Computed values

| formula | symmetry | case | theory | result |
|---|---|---|---|---|
| Ti2Rh intermetallic | I4/mmm, No. 139 | at 7.5 gigapascals | vdW-DF3-opt2 | density of states within about 0.2 eV of the Fermi level 0.447 states/eV per atom; mean Fermi velocity 4.370 10⁵ m/s |
| ordered AsSe1.5S0.5 | Cm, No. 8 | - | rVV10 | volume 25 Å³ per atom |
| molybdenum nitride Mo2N | I41/amd, No. 141 | uniaxially strained by +0.8% along [110] | r2SCAN | mean transverse strain -0.246 % |
| TaVSiC3 | P3m1, No. 156 | uniaxially strained by +1% along [1-100] | r2SCAN | volume 12 Å³ per atom |